With HISS, we obtain for an interstitial H₂ in amorphous InGaZnO_x (In:Ga:Zn = 2:2:1) (remark: a learned potential made the glass; not checked against measurements) a standard deviation across sites adjoining voids of the lowest barrier height ΔE‡ for one-step relocation of H₂ (net charge 0) of 0.11 eV. With r²SCAN+rVV10, we obtain for initially bare InP(110), after adsorbing 12.2 Br per nm² (1.47 nm² cell) (remark: a rebuilt layer, which a real surface needn't reach; this method missed its lab check on level shifts) a vacuum-referenced VBM of the slab's upper half of -6.35 eV and a lowest empty level of the top half of the slab, measured from vacuum of -5.02 eV. Calculations on the reaction O-H* + TiF4 → O-TiF3* + HF (first ligand exchange) on hydroxylated α-Al₂O₃(0001) slab carrying 15.3 bridging OH groups per square nanometre (1.37 nm² supercell) with RPBE//r²SCAN+rVV10 (remark: r2SCAN+rVV10 missed its lab check on barriers) yield a transition-state energy above the adsorbed reactants of 0.39 eV, a saddle-point energy relative to the reactant asymptote of 0.70 eV, a ΔE‡_rev (adsorbed products → TS) of 1.06 eV and an overall barrier for reaction and desorption, taken as the largest uphill energy difference from any earlier to any later state of 0.70 eV. Calculations on ZnO, layered hexagonal, buckling suppressed by constraint, cation-site dopants Li (8.33%) and Y (8.33%) (zero stress, one Zn₄₀Li₄Y₄O₄₈ special quasirandom structure (SQS)) with r²SCAN+rVV10 yield an effective coordination number of Zn of 4.2, an average bond length of Zn of 2.017 angstrom, an effective coordination number of Li of 4.2, an average bond length of Li of 2.058 angstrom, an effective coordination number of Y of 4.7 and an average bond length of Y of 2.162 angstrom. Calculations on the transition state of the gas-phase oxygen transfer Rh(acac)(cod) + N2O → RhO(acac)(cod) + N2 (triplet path; acac: acetylacetonate, cod: 1,5-cyclooctadiene) with ωB97X-D3(BJ) yield a modulus of the imaginary frequency ω‡ of 581 cm-1, a sum of Hirshfeld atomic charges Σq over the fragment from reactant 1 of 0.41 e and a total spin population on the atoms of the first reactant of 0.79. Calculations on the band of the Si-O stretch of OH bonded to Si (mixed with the bend of OH bonded to Si; motion of the slab's own bonds; the higher in wavenumber of 2 such; 2 modes per cell) at the reacting site after the step Hf-O-H* + SiMe3(NMe2) → Hf-O-SiMe3* + HNMe2 (earlier: HfCl4 binds at O-H and loses Cl as HCl, then H2O replaces the grafted group's Cl with OH, releasing HCl (three times)) on α-cristobalite SiO2(101) with 4.9 single silanols per nm² (1.6 nm² cell) with rev-vdW-DF2 (remark: not checked against measurements; another conformer than in r2SCAN+rVV10; the product may have lower forms) yield an integrated IR absorption intensity per cell, polarised along the surface normal of 140 km/mol. Calculations on the reaction RhCp(CO)2(g) + 29/6 O3(g) → Rh(s) + 7 CO2(g) + 5/2 H2O(g) with ωB97M(2) with measured sublimation enthalpies (remark: the same calculation in ωB97M-V missed its lab check) yield a ΔrH(298 K) of -41.34 eV. With rev-vdW-DF2, we obtain for a 5-atom Al cluster on β-Si3N4(10-10) with 4.5 NH2 and 4.5 NH per nm² (lowest form found, unreacted with the surface) (remark: the same calculation in r2SCAN+rVV10 missed its lab check; may include a change of the surface itself) a cluster binding energy per atom vs. separated adatoms on the surface (positive = bound) of 1.01 eV and an adatom detachment energy (one atom, final state an isolated adatom) of 0.93 eV. With HSE06 hybrid DFT, we obtain for the complex formed by Zr incorporated on the Hf sublattice and Zr incorporated on the Hf sublattice in monoclinic HfO₂ (charge -1, spin 1/2, about C1 symmetry, nucleus: Zr with 7 O at 2.10 to 2.27 Å, part of the defect, 3.29 Å from the atom with the most spin) (remark: hardly checked against measurements for such a metal; much of the isotropic part may be the PAW potential's error; the isotropic part is numerically unsure by about 3 MHz; the orbital term is left out, and may be large; the isotropic part lacks core polarization) a ⁹¹Zr Fermi contact term A_iso of 42.3 MHz. With PBE0-D3(BJ) on r²SCAN+rVV10 geometries, we obtain for the reaction Si-CH3 + CH3OH → Si-OCH3 + CH4 of one molecule with one Si-CH3 bond in porous organosilicate glass (SiCOH) with two methyl groups to three Si (modelled as Si27C18O45H54) (at one 1.84 Å bond picked as typical, with the attacked Si bonded to 3 O and 1 C, and the leaving C to 3 H and 1 Si at angles of 109°, 111° and 112° to the bond) (remark: the same calculation in r2SCAN+rVV10 missed its lab check on reaction energies; the glass is a bond-switching model) a ΔEr (free gas + empty glass → reacted glass + free gaseous byproduct, < 0 if favorable) of -1.15 eV. Calculations on Ge on Y's site next to Si on Y's site in cubic Y2O3 (Ia-3) (charge +1, spin 1/2, on the Y site with 6 O at a mean 2.28 Å and the Y site with 6 O at a mean 2.28 Å, about C1 symmetry, nucleus: O with 3 Y at 2.17 to 2.24 Å, 2.59 Å from the atom with the most spin, the higher in isotropic coupling's size of 2 such) with r²SCAN on HSE06 geometries (remark: this charge is never the stable one; in a test radical the isotropic part was over 25% off the all-electron value) yield a ¹⁷O isotropic hyperfine coupling constant of -48.8 MHz and an axial component of the ¹⁷O hyperfine tensor, (A∥ − A_iso)/2 of -11.5 MHz. With HSE06 at r²SCAN's lattice, we obtain for the complex formed by Ag incorporated on the Cd sublattice and P incorporated on the Te sublattice in zinc-blende CdTe (defect charge +2, Cs point symmetry) (remark: the structure may be metastable in r2SCAN) a bond length r(P–Ag) at the defect centre (64-site cell, one-point Brillouin-zone sampling) of 2.345 angstrom. With LDA on r²SCAN+rVV10 geometries, we obtain for a free-standing (011) film of 8 cation layers cut from polar orthorhombic (Pca21) ZrO2 (polar axis c, with 1 × (NH2⁻ added on the positive face and H⁺ added on the negative face) per 38 Å² cell) (remark: not checked against measurements; the bare film is only metastable) a NH₃ adsorption energy per pair of charges placed on the faces, relative to the clean slab (negative if exothermic) of -2.131 eV. Calculations on zinc blende GaN co-doped with 4.17% Mg and 2.08% Ta on the cation sites (zero stress, one Ga₄₅Mg₂TaN₄₈ special quasirandom structure (SQS)) with r²SCAN+rVV10 (remark: not checked against measurements) yield an a lattice parameter of 4.506 angstrom. Calculations on the ligand transfer F* + HI → I* + HF, which hands I to a top La atom (originally bonded to 9 F) on (0001) LaF₃ surface (1.33 nm² surface cell) with r²SCAN+rVV10 (remark: this method missed its lab check on barriers; a higher saddle may lie on the way; a lower path may exist; other bonds change too; the saddle may be that of another motion) yield a ΔE‡ relative to the adsorbed state of 0.02 eV, a saddle-point energy relative to the separated reactants of -0.36 eV and a barrier for the reverse step, starting from the adsorbed products of 0.35 eV. With HISS, we obtain for vacant O site near the boundary between SiO₂ and GaN(11̄00) (molecular O₂ reference state, Fermi level at Ev of GaN, site bonded to 2 Si lying 1.5 Å into amorphous SiO₂ from interface 1) (remark: one site in one model; not checked against measurements) a defect formation energy E_f for q = 0 of 5.48 eV. With r²SCAN+rVV10, we obtain for the band of the antisymmetric C-H stretch of CH3 bonded to N (2 modes per cell) at the reacting site after the step SiMe3(NMe2) → SiMe3* + NMe2* on bare Cu(111) surface (cell area 0.9 nm²) (remark: the product may have lower forms) a ⟨d⟩ of the stretching bonds of 1.100 angstrom and a Cartesian spring constant between the bonded atoms along the internuclear axis of 27.7 eV/Å². With rev-vdW-DF2//r²SCAN+rVV10, we obtain for the reaction N2H4 → NHNH2* + H* (dissociative adsorption) on AlN(101̄0) surface without adsorbates (0.93 nm² surface cell) (remark: r2SCAN+rVV10 missed its lab check on barriers) a transition-state energy relative to the adsorbed state of 0.06 eV, a ΔETS with reactants at infinite separation as reference of -2.46 eV and an activation energy for the back reaction of 0.63 eV. Calculations on Ag incorporated on the Ga sublattice in zinc-blende GaP (M_tot = 2 μ_B at q = 0, M_tot = 1 μ_B at q = -1) with r2SCAN meta-GGA (remark: the spin is unsure; such values missed their lab check) yield a spectral width of the emission at T = 0 K (e⁻ capture, initial q = 0) of 0.11 eV and a photoluminescence linewidth at 0 K for recombination of a valence-band hole with the defect in charge state -1 of 0.11 eV. Calculations on a surplus Ni atom in BPSG with three B and two P atoms per 14 Si atoms (charge q = +1, average of all cells) with DD-PBE0 on r²SCAN geometries (remark: not checked against measurements; the glass is a bond-switching model) yield an energy barrier to migrate 10 Å from the most stable site of 1.91 eV. With rev-vdW-DF2, we obtain for an ordered monolayer of the alcohol C8H18O (R-OH → RO* + ½ H2, R = octyl) on pristine Ir(111) (4.49 × 10¹⁴ molecules/cm², 2 per cell) a number of gauche defects in the tails of 0 per cell, a mean molecule–substrate bond count of 1 per molecule and an avg. bond length, adsorbate O to substrate Ir of 1.98 angstrom. With r²SCAN+rVV10 on rev-vdW-DF2 geometries, we obtain for an ordered monolayer of the amine C4H11N (R-NH2 → RNH2*, R = butyl) on unpassivated (010) face of β-Ga₂O₃ (4.37 × 10¹⁴ molecules/cm², 3 per cell) (remark: this kind of calculation missed its lab check; such changes were mostly too negative; includes a rearrangement of the surface) a change in work function after coating, taken as the vacuum-level step with band bending neglected of -2.44 eV. With RPBE//rev-vdW-DF2, we obtain for the reaction Al(EtCp)Cl* → AlCl* + (EtCp)* on Al/Ru-terminated RuAl(110) (remark: an adsorbate's ring lies on the surface, and has nearly left its metal) a forward barrier Ea,fwd, referenced to the adsorbed reactant of 0.09 eV. Calculations on the complex formed by F incorporated on the O sublattice and F incorporated on the O sublattice in HfSiO₄ (I4₁/amd) (charge +1, spin 1/2, about C2 symmetry, nucleus: Si with 2 O at 1.63 Å and 2 F at 1.79 Å, with the most spin) with DD-PBE0 on HSE06 geometries (remark: this charge is never the stable one; the isotropic part lacks core polarization) yield a ²⁹Si isotropic hyperfine coupling constant of -1385 MHz and an axial spin-dipolar term b of the ²⁹Si A-tensor (A∥ = a_iso + 2b) of -53.0 MHz.